First-principles data

iPrOH adsorbed on bare α-quartz SiO2(0001), closed by siloxane bridges, molecular adsorbate, areal density 0.70 nm⁻² by r2SCAN+rVV10 (remark: not checked against measurements) => binding energy to the surface (negative if bound) -0.33 eV
HfCp2Cl2 adsorbed on hydroxylated α-Al2O3(0001), with 15.3 bridging OH per nm², coverage 0.73 per nm², intact by RPBE-D3//r2SCAN+rVV10 (remark: not checked against measurements) => binding energy to the surface (negative if bound) -1.02 eV
ZrCp(NMe2)3 adsorbed on Si(100)-(2×1), with one OH and one H on each dimer, and every OH on the same side of the row, molecular adsorbate, areal density 0.85 nm⁻² by RPBE-D3//r2SCAN+rVV10 (remark: not checked against measurements; at best metastable, as a reacted form is lower in r2SCAN+rVV10) => binding energy to the surface (negative if bound) -0.99 eV
SiMeCl3 adsorbed on hydroxylated monoclinic HfO2(-111), with 2.3 terminal OH and 2.3 bridging OH per nm², coverage 0.76 per nm², intact by RPBE-D3//r2SCAN+rVV10 (remark: not checked against measurements; at best metastable, as a reacted form is lower in r2SCAN+rVV10) => binding energy to the surface (negative if bound) -0.89 eV